When an O atom (bonded to 2 In, 1 Ga and 1 Zn at 1.86 to 2.23 Å) in amorphous InGaZnO4 of low density (5.53 g/cm³) (defect-free, quenched sample 6) is calculated with r2SCAN meta-GGA (remark: such values missed their lab check; a learned potential made the glass), the ¹⁷O C_Q is -2.06 MHz and the quadrupole asymmetry parameter η is 0.25.